Relaxed structures from a DFT study of V at the Σ7 (21-30)[0001] symmetric tilt grain boundary in hcp Ru

They can include metastable forms and reference structures, such as a clean host or a free molecule. Learned potentials proposed many of the starting structures, and made any amorphous part.

A slab (Ru107V, net moment 3.3 μB), relaxed in r2SCAN with the first 16 atoms held:
108
Lattice="4.2623 7.1544 0 -4.2623 7.1544 0 0 0 36.46" pbc="T T F"
Ru 1.067 2.347 16.278
Ru 1.067 9.502 16.278
Ru -1.064 6.462 17.182
Ru 3.198 6.462 17.182
Ru 1.067 4.999 17.436
Ru 1.067 12.153 17.436
Ru -1.064 8.826 17.639
Ru 3.198 8.826 17.639
Ru 1.067 2.718 18.807
Ru -1.064 4.32 18.838
Ru 1.067 9.873 18.807
Ru -1.064 11.473 18.838
Ru -3.195 7.293 19.244
Ru 1.067 7.293 19.244
Ru -1.064 8.841 20.022
Ru 3.198 8.842 20.022
Ru -1.055 4.412 6.503
Ru -1.073 11.567 6.503
Ru 1.067 10.025 6.754
V 1.067 2.987 6.862
Ru -1.057 6.926 7.327
Ru 3.191 6.926 7.327
Ru -3.195 5.432 7.58
Ru 1.067 5.443 7.589
Ru -1.037 2.345 8.116
Ru -1.091 9.499 8.116
Ru -3.195 7.985 8.41
Ru 1.067 8.018 8.428
Ru -1.07 4.932 9.027
Ru -1.058 12.087 9.027
Ru 1.067 3.429 9.315
Ru 1.067 10.564 9.293
Ru -1.065 7.468 9.898
Ru 3.199 7.468 9.898
Ru -3.195 5.952 10.226
Ru 1.067 5.952 10.226
Ru -1.06 2.875 10.8
Ru -1.068 10.029 10.8
Ru -3.195 8.492 11.061
Ru 1.067 8.495 11.063
Ru -1.064 5.438 11.725
Ru 3.198 5.438 11.725
Ru 1.067 3.913 12.009
Ru 1.067 11.065 11.986
Ru -1.063 7.98 12.534
Ru 3.198 7.981 12.534
Ru -3.195 6.455 12.91
Ru 1.067 6.459 12.91
Ru -1.068 3.384 13.448
Ru -1.06 10.539 13.448
Ru 1.067 1.853 13.681
Ru 1.067 9.007 13.683
Ru -1.065 5.928 14.39
Ru 3.199 5.928 14.39
Ru 1.067 4.399 14.676
Ru 1.067 11.556 14.682
Ru -1.065 8.486 15.117
Ru 3.199 8.486 15.117
Ru -3.195 6.97 15.553
Ru 1.067 6.97 15.553
Ru -1.063 3.917 16.166
Ru -1.065 11.071 16.166
Ru 1.067 4.815 20.315
Ru 1.067 11.969 20.315
Ru -1.064 6.302 20.596
Ru 3.198 6.302 20.596
Ru 1.067 2.236 21.374
Ru 1.067 9.39 21.374
Ru -1.064 3.785 21.546
Ru -1.064 10.939 21.546
Ru -3.195 6.845 22.091
Ru 1.067 6.845 22.091
Ru -1.064 8.362 22.531
Ru 3.198 8.362 22.531
Ru 1.067 4.296 23.026
Ru 1.067 11.45 23.026
Ru -1.064 5.835 23.304
Ru 3.198 5.835 23.304
Ru -3.195 8.877 23.977
Ru 1.067 8.877 23.977
Ru -1.064 3.266 24.227
Ru -1.064 10.42 24.227
Ru -3.195 6.339 24.779
Ru 1.067 6.338 24.779
Ru -1.064 7.86 25.15
Ru 3.198 7.86 25.15
Ru 1.067 3.784 25.695
Ru 1.067 10.938 25.695
Ru -1.064 5.309 25.961
Ru -1.064 12.464 25.961
Ru -3.196 8.409 26.614
Ru 1.067 8.409 26.614
Ru -1.064 2.785 26.908
Ru -1.064 9.939 26.908
Ru -3.195 5.826 27.437
Ru 1.067 5.826 27.437
Ru -1.064 7.34 27.794
Ru 3.198 7.34 27.794
Ru 1.067 3.287 28.35
Ru 1.067 10.441 28.35
Ru -1.064 4.813 28.643
Ru -1.064 11.967 28.642
Ru -3.195 7.732 29.193
Ru 1.067 7.732 29.193
Ru -1.064 2.219 29.443
Ru -1.064 9.374 29.443
Ru -3.196 5.501 29.959
Ru 1.068 5.501 29.958
